We ran RPBE//rev-vdW-DF2 on CCHCHCHCCHCHC on O-precovered Rh(111) (6.0 O/nm²) (lateral cell area: 1.01 nm²) (remark: the same calculation in rev-vdW-DF2 missed its lab check on clean surfaces; the layer rearranges into a higher form than its reference, and a lower one may exist) and found that its shift in adsorption energy vs. the clean surface (positive if weaker) is 1.76 eV.
We ran optB88-vdW//rev-vdW-DF2 on MoOCl3 on H-precovered Mo(110) (10.7 H/nm²) (lateral cell area: 1.12 nm²) (remark: the same calculation in rev-vdW-DF2 missed its lab check on clean surfaces; it may split as it lands; an adsorbed state may be short-lived) and found that its shift in adsorption energy vs. the clean surface (positive if weaker) is 1.04 eV.
When I* on EtCp-precovered Ru(0001) (1.9 EtCp/nm²) (lateral cell area: 1.59 nm²) is calculated with RPBE//rev-vdW-DF2 (remark: the same calculation in rev-vdW-DF2 missed its lab check on clean surfaces; the clean surface's cell may differ in width), the shift in adsorption energy vs. the clean surface (positive if weaker) is 0.56 eV.